- gas-phase conversion of MoOCl4 to MoO(HCOO)Cl3 via protonolysis by HCOOH with release of HCl: CCSD(T)//ωB97X-D3(BJ) (remark: the same calculation in ωB97M-V missed its lab check on transition metals' reaction enthalpies) reaction enthalpy at 298 K -5.1 kJ/mol
- gas-phase reaction Ga(OEt) → GaH + MeCHO: CCSD(T)//PBE0-D3(BJ) (remark: not checked against measurements) reaction enthalpy at 298 K 193.0 kJ/mol
- the gas-phase reaction vtms → SiH(CH3)3 + C2H2, vtms: vinyltrimethylsilane, SiC5H12: optB88-vdW//PBE0-D3(BJ) (remark: not checked against measurements) reaction enthalpy at 298 K 178.8 kJ/mol
- gas-phase reaction of TiBr4 with Al(N(CH3)2)3 giving Ti(N(CH3)2)Br3 and Al(N(CH3)2)2Br by ligand exchange: ωB97M-V//ωB97X-D3(BJ) (remark: not checked against measurements) reaction enthalpy at 298 K -58.4 kJ/mol, Gibbs energy of reaction at 100 °C and 1 bar -72.4 kJ/mol, Gibbs energy of reaction at 200 °C and 1 bar -76.1 kJ/mol, Gibbs energy of reaction at 300 °C and 1 bar -79.7 kJ/mol, Gibbs energy of reaction at 400 °C and 1 bar -83.4 kJ/mol